Within r2SCAN + transition-state theory with r2SCAN vibrations, the W vacancy on Si-terminated C11b WSi2(101) (ideal cut, lowest-energy termination) (remark: this method missed its lab check on pure metals' adatoms; its lowest form is Si vacancy plus Si on W's site; a lower path may exist; a lower form of the defect may exist; may depend on the cell's size; may not be converged with the cell's size; uses lower magnetic states in which it wasn't relaxed; this ideal face wouldn't be stable in equilibrium) is found to have a log10 of the [010]-direction defect diffusion coefficient in cm²/s at 300 °C of -27.2, a common logarithm of the surface mass-transport product δD (cm³/s) for diffusion along [010] in stoichiometric material at 100 °C of -63.7, a common logarithm of the surface mass-transport product δD (cm³/s) for diffusion along [010] in stoichiometric material at 300 °C of -44.0 and a common logarithm of the surface mass-transport product δD (cm³/s) for diffusion along [010] in stoichiometric material at 400 °C of -38.5.